DFT results

[WC] InTaO₄ (Pnc2) (remark: doubtful: it includes the strain energy of another functional's geometry): total energy with respect to the P2/c-ordered phase = 28.12 meV atom⁻¹
[OFR2] Nb2AlGa (C2/c) (remark: doubtful: it includes the strain energy of another functional's geometry): total energy with respect to the P2/c-ordered phase = 1.166 meV atom⁻¹